Calculated properties

When La6Al2CO (Fm-3m) is calculated with TPSS (remark: doubtful: it includes the strain energy of another functional's geometry), the mixing energy relative to La3AlC and La3AlO in the Pm-3m structure is -32.58 meV per atom.